Calculations on ordered InSb<sub>0.75</sub>P<sub>0.25</sub> (Pmm2) with HSE06 with spin-orbit coupling where it matters, averaged at 300 K, over all directions yield an average hole effective mass (HSE06) of 0.19 m_e.
With HSE06 with spin-orbit coupling where it matters, averaged at 300 K, over all directions, we obtain for half-Heusler ThPtSn an average hole effective mass (HSE06) of 0.48 m_e.
Calculations on Pr1 S2 Tl1 (R-3m) with HSE06 with spin-orbit coupling where it matters, averaged at 300 K, over all directions (remark: without spin-orbit coupling) yield an average hole effective mass (HSE06) of 0.33 m_e.
Calculations on Ga7AlSb8 (F-43m) with HSE06 with spin-orbit coupling where it matters, averaged at 300 K, over all directions yield an average hole effective mass (HSE06) of 0.29 m_e.
Calculations on Tl2MgSiSe4 (I-42m) with HSE06 with spin-orbit coupling where it matters, averaged at 300 K, over all directions yield an average hole effective mass (HSE06) of 0.57 m_e.
Calculations on Cu2 Hg1 S1 Sn1 Te3 (Cm) with HSE06 with spin-orbit coupling where it matters, averaged at 300 K, over all directions yield an average hole effective mass (HSE06) of 0.41 m_e.
Calculations on CuGeAsTe (I212121) (carriers: holes) with HSE06 with spin-orbit coupling where it matters, averaged at 300 K, over all directions yield an average hole effective mass (HSE06) of 0.24 m_e.
Calculations on Ag1 Al1 Mg2 Te4 (I-42m) with HSE06 with spin-orbit coupling where it matters, averaged at 300 K, over all directions yield an average hole effective mass (HSE06) of 0.83 m_e.
With HSE06 with spin-orbit coupling where it matters, averaged at 300 K, over all directions, we obtain for Ag2 Be1 Sn1 Te4 (I-42m) an average hole effective mass (HSE06) of 0.19 m_e.
With HSE06 with spin-orbit coupling where it matters, averaged at 300 K, over all directions, we obtain for Cd1 Cu2 Sn1 Te4 (I-42m) (carriers: holes) an average hole effective mass (HSE06) of 0.44 m_e.
Calculations on 8H-SiC (P63mc) with HSE06 with spin-orbit coupling where it matters, averaged at 300 K, over all directions yield an average hole effective mass (HSE06) of 1.20 m_e. In experiments on SiC (4H, P63mc), the hole mass is 1 m_e (300 K).
Calculations on Cu2MgSiS4 (Pmn21) with HSE06 with spin-orbit coupling where it matters, averaged at 300 K, over all directions yield an average hole effective mass (HSE06) of 1.11 m_e.
Calculations on Cu2CdSiSe4 (Pmn21) with HSE06 with spin-orbit coupling where it matters, averaged at 300 K, over all directions yield an average hole effective mass (HSE06) of 0.76 m_e.
With HSE06 with spin-orbit coupling where it matters, averaged at 300 K, over all directions, we obtain for Cd1 Hg2 S4 Zn1 (I-42m) an average hole effective mass (HSE06) of 0.77 m_e.
With HSE06 with spin-orbit coupling where it matters, averaged at 300 K, over all directions, we obtain for Ag2 Ge1 Se1 Te3 Zn1 (Cm) an average hole effective mass (HSE06) of 0.32 m_e.
Calculations on Ag2 Al1 B1 Se4 (I-4) with HSE06 with spin-orbit coupling where it matters, averaged at 300 K, over all directions yield an average hole effective mass (HSE06) of 0.83 m_e.